rev-vdW-DF2 run on hydroxylated α-cristobalite SiO2(101) (single silanols, 4.9 OH/nm²), band of the O-H stretch of OH bonded to Hf and Si (one mode per cell) at the reacting site before the step Hf-O-H* + ZrCl4 → Hf-O-ZrCl3* + HCl (earlier: HfCl4 binds at O-H and loses Cl as HCl, then H2O replaces the grafted group's Cl with OH, releasing HCl (three times)), cell covering 1.6 square nanometres (remark: such values missed their lab check in r2SCAN+rVV10) finished: harmonic wavenumber = 3574 cm^-1
PBEsol at r2SCAN's lattice run on beta-Si3N4, Mg substitutional on Si adjacent to a P substitutional on Si, charge -1, C1 symmetry, local vibrational mode: the 2nd highest of 4 found about its light atoms, mostly of atoms other than the defect's P (remark: further local modes may be missing) finished: harmonic wavenumber = 1182 cm^-1
rev-vdW-DF2 run on dimerized Si(100)-(2×1) slab with one Si–OH and one Si–H bond per dimer (all Si–OH on the same side of the row), band of the bend of OH bonded to Si (mixed with the motion of the slab's own bonds; 2 modes per cell) at the reacting site before the step O-H* + Hf(NEtMe)4 → O-Hf(NEtMe)3* + HNEtMe, cell covering 1.2 square nanometres finished: intensity-weighted band centre (harmonic) = 889 cm^-1
rev-vdW-DF2 run on hydroxylated monoclinic HfO2(-111), with 2.3 terminal OH and 2.3 bridging OH per nm², band of the bend of OH bonded to two Hf (the 4th highest in wavenumber of 4 such; one mode per cell) at the reacting site after the step O-H* + SiMe3(NMe2) → O-SiMe3* + HNMe2, 1.3 nm² cell (remark: such values missed their lab check in r2SCAN+rVV10; the product may have lower forms) finished: harmonic wavenumber = 721 cm^-1
HSE06 at r2SCAN's lattice run on 4H-SiC, N in an interstitial position adjacent to N in an interstitial position, 4H polytype, charge 0, C1 symmetry, local vibrational mode: the 2nd highest of 5 found about its light atoms, shared by the defect's N and N finished: harmonic wavenumber = 1290 cm^-1
rev-vdW-DF2 run on Ge(110), with one H on each top Ge atom, band of the bend of GeH bonded to three Ge (24 modes per cell), 1.4 nm² cell finished: intensity-weighted band centre (harmonic) = 542 cm^-1